DFT results

PET-OMAD-S (machine-learned potential) gives ordered In₀.₅Ga₀.₅P [Cm] a volume of 22.6 Å³/atom.

PET-OMat-S (machine-learned potential) predicts that InSbSeTe₂ [Cm] has an energy of formation of -0.24 eV/atom.